Computed values

| crystal | symmetry | method | remark | formation energy [eV/atom] |
|---|---|---|---|---|
| C$_2$Se$_3$TeTi$_4$ | Amm2, No. 38 | PET-MAD-S 1.6 (machine-learned potential) | doubtful: it includes the strain energy of another functional's geometry | -0.79 |
| NbS$_4$Sb | P-6m2, No. 187 | r2SCAN+rVV10 | - | -0.57 |